Computed values

We ran DFT (PBEsol) on the band of the skeletal bend at C bonded to O and Ru (mixed with the skeletal bend at Ru bonded to seven C and O; skeletal bend at CH bonded to two C and Ru; the highest in wavenumber of 3 such; 2 modes per cell) at the reacting site after the step O-H* + RuCpEt(CO)2 → O-Ru(C5H5)(CO)2* + C2H6 on alpha-cristobalite SiO2 (101) surface carrying 4.9 × 10¹⁴ single silanols/cm² (1.6 nm² per periodic cell) (remark: such values missed their lab check in r2SCAN+rVV10; the product may have lower forms) and found that its intensity-weighted mean harmonic frequency is 570 cm-1.